Simulation summary

crystal; symmetry; functional; average volume per atom [A^3/atom]
ZnGaAlO4; Imma; PET-OMAD-S (machine-learned potential); 9.9